Calculated properties

## wurtzite GaN [P63mc], Fe on Ga's site next to P on N's site, charge +1, spin 2, about C3v symmetry, nucleus: Ga with 4 N at 1.94 to 1.99 Å, 4.76 Å from the atom with the most spin
r2SCAN on HSE06 geometries results
remark: may be spin-contaminated; the isotropic part lacks core polarization; in a test radical the isotropic part was over 25% off the all-electron value
Fermi contact term for ⁶⁹Ga: 0.91 MHz
anisotropic part (A∥ − a_iso)/2 of the ⁶⁹Ga hyperfine interaction: 0.40 MHz

## beta-Ga2O3 [C2/m], F on O's site next to Li on Ga's site, charge +1, spin 1, on the Ga site with 4 O at a mean 1.84 Å and the O site with 3 Ga at a mean 1.91 Å, about Cs symmetry, nucleus: Ga with 4 O at 1.83 to 1.86 Å, 3.31 Å from the atom with the most spin, mean of 2 alike
DD-PBE0 on HSE06 geometries results
remark: the isotropic part lacks core polarization
Fermi contact term for ⁶⁹Ga: -8.49 MHz
anisotropic part (A∥ − a_iso)/2 of the ⁶⁹Ga hyperfine interaction: 0.26 MHz

## GaAs, Si_Ga–H_i center, charge +1, spin 1/2, about C3v symmetry, nucleus: Ga with 4 As at 2.43 to 2.45 Å, 2.43 Å from the atom with the most spin, mean of 3 alike
DD-PBE0 on HSE06 geometries results
remark: this charge is never the stable one; the isotropic part lacks core polarization
Fermi contact term for ⁶⁹Ga: -33.1 MHz
anisotropic part (A∥ − a_iso)/2 of the ⁶⁹Ga hyperfine interaction: -0.99 MHz